Calculated properties

a-HfO2 surface at a coverage of 6.7 OH/nm², band of the bend of OH bonded to two Hf (mixed with the Hf-O stretch of OH bonded to two Hf; the 5th highest in wavenumber of 5 such; 5 modes per cell) at the reacting site after the step O-H* + O-HfCl3* → (O)2HfCl2* + HCl (earlier: HfCl4 binds at O-H and loses Cl as HCl), cell area 1.2 nm² by rev-vdW-DF2 (remark: such values missed their lab check in r2SCAN+rVV10; one small patch, and a learned potential made the glass; the product may have lower forms) -> harmonic wavenumber (intensity-weighted mean) 584 cm-1
(101)-oriented α-cristobalite SiO2 with a single-silanol surface concentration of 4.9 × 10¹⁴ cm⁻², O atom (in C4H10InO3; bonded to O and C) of the adsorbed product of the step O-InEt2* + O3 → O-InEt(OOOEt)* (earlier: InEt3 binds at O-H and loses Et as C2H6), areal coverage of 0.61 per square nanometer by r2SCAN ΔSCF on r2SCAN+rVV10 geometries (remark: its lab check passed, but had no case like this; the product may have lower forms) -> core-level O 1s binding energy (from the vacuum level of the adsorbate-free surface, calibrated to one measured line) 539.34 eV, core-level O 1s binding-energy shift (relative to the substrate's own line) 1.36 eV, initial-state part of the O 1s shift (relative to the substrate's own line) 2.08 eV, final-state (screening) part of the O 1s shift (relative to the substrate's own line) -0.72 eV